According to r2SCAN, the (011) surface of BaSiSe3 [Pnma] (remark: may be polar) has a specific surface energy of 0.52 J m-2. According to r2SCAN+rVV10, the (100) surface of SbC2N2F5 [Cmcm] has a specific surface energy of 0.16 J m-2. At the r2SCAN level, a (011)-oriented orthorhombic MgGaBO₄ surface [Imma, orthorhombic] shows a specific surface energy of 0.26 J m-2. At the r2SCAN level, the (111) surface of CsAg5Se3 [P42/mnm] shows a specific surface energy of 0.36 J m-2. At the r2SCAN level, the (100) surface of Ca15Sc(BO3)(SeO3)15 [P1] shows a specific surface energy of 0.27 J m-2. According to r2SCAN, a (022̄1)-oriented rhombohedral GdRh₃ surface [R3̄m, rhombohedral] has a specific surface energy of 1.93 J m-2. At the r2SCAN level, the (111) surface of Ca8Ga12O25(O2) [Amm2] shows a specific surface energy of 1.06 J m-2. According to r2SCAN, the (100) surface of CuZn2GaTe4 [I-4] has a specific surface energy of 0.60 J m-2. At the r2SCAN level, a (010)-oriented monoclinic Hf₃TiWC₄ surface [Cm, monoclinic] shows a specific surface energy of 1.82 J m-2. According to r2SCAN, a (202̄1)-oriented h-ZrRuAs surface has a specific surface energy of 1.59 J m-2. At the r2SCAN level, a (112̄0)-oriented hexagonal Ga₂S₃ surface shows a specific surface energy of 0.56 J m-2. At the r2SCAN level, the (011) facet of orthorhombic CsAlO(TeO₃) [Pna2₁, orthorhombic] (remark: may be polar) shows a specific surface energy of 0.61 J m-2.